## TiSHCl (R3m), under biaxial strain of +0.8% in the (0001) plane
B1WC results
computed bandgap: 2.2 eV